Computed values

DFT (LDA) predicts that In₃TeS₂ (C2/m) (remark: doubtful: it includes the strain energy of another functional's geometry) has an energy of mixing ΔE_mix (reference states: InTe and InS, both in space group R3̄m) of 11.11 meV per atom.